Computed values

Formula & System & Method & Remark & Polarisation switching barrier [meV per formula unit] & Relative energy of the reversed state (initial state = 0, dopants not redistributed) [meV per formula unit] & ½ΔP on switching, c-axis component [μC/cm²] \\
\hline
cerium-doped Hf₀.₅Zr₀.₅O₂ in the polar Pca2_1 phase, Ce on 12.5% of cation sites & film orientation (001), biaxial strain +2%, one Hf₁₄Zr₁₄Ce₄O₆₄ SQS, switching path: uniform, via Pbcm, oxygen through the cation planes & LDA & not checked against measurements & 142.7 & 0.0 & 71.9 \\